{"compound": "wurtzite ZnO", "space_group": "P63mc", "system": "+2% uniaxial strain along [1-100], other dimensions held", "method": "LDA", "average electron effective mass [m_e]": 0.14, "observed": "unstrained ZnO (wurtzite, P63mc): electron mass 0.24 m_e"}